Computed values

clean Ru(0001) surface, C atom (in C2H5; bonded to 2 H and C, and to 2 Ru of the surface) of reacted EtI (split into C2H5 (on Ru) and I (on Ru)), surface coverage 0.99 nm⁻² by r2SCAN+rVV10 (remark: other products may be lower) => shortest bond length C-H 1.10 Å, longest bond length C-H 1.16 Å, bond length C-C 1.52 Å, shortest bond length C-Ru (to the surface) 2.17 Å, longest bond length C-Ru (to the surface) 2.36 Å, height above the adsorbate-free surface's top heavy atom 1.9 Å
bare Si(100), with buckled dimers (p(2×2)), C atom (bonded to 3 H and C) of intact adsorbed EtCOOH, coverage 0.85 per nm² by r2SCAN+rVV10 => shortest bond length C-H 1.09 Å, longest bond length C-H 1.10 Å, bond length C-C 1.52 Å, height above the adsorbate-free surface's top heavy atom 2.7 Å
OH-terminated amorphous SiO2 (4.1 OH nm⁻²), C atom (in C6H14NSi; bonded to 2 H, N and C; one of 2 alike) of the adsorbed product of the step O-H* + SiMe3(NC4H8) → O-SiMe2(NC4H8)* + CH4, surface coverage 0.69 nm⁻² by r2SCAN+rVV10 (remark: one small patch, and a learned potential made the glass; the surface is metastable, as it has a lower form; the product may have lower forms) => shortest bond length C-H 1.09 Å, longest bond length C-H 1.10 Å, bond length C-N 1.50 Å, bond length C-C 1.53 Å, height above the adsorbate-free surface's top heavy atom -0.9 Å
hydroxylated (-111) surface of monoclinic HfO2 with 2.3 terminal and 2.3 bridging OH groups per nm², C atom (in C4H12HfN2; bonded to 3 H and N; one of 4 alike) of the adsorbed product of the step O-H* + O-Hf(NMe2)3* → (O)2Hf(NMe2)2* + HNMe2 (earlier: Hf(NMe2)4 binds at O-H and loses NMe2 as HNMe2), surface coverage 0.76 nm⁻² by r2SCAN+rVV10 (remark: the product may have lower forms) => shortest bond length C-H 1.09 Å, longest bond length C-H 1.10 Å, bond length C-N 1.45 Å, height above the adsorbate-free surface's top heavy atom 2.4 Å
Mo(110), with half a layer of O in threefold hollows (2×1), C atom (bonded to 3 H and C) of intact adsorbed RuCpEt(CO)2, coverage 0.89 per nm² by r2SCAN+rVV10 => shortest bond length C-H 1.09 Å, longest bond length C-H 1.10 Å, bond length C-C 1.51 Å, height above the adsorbate-free surface's top heavy atom 3.1 Å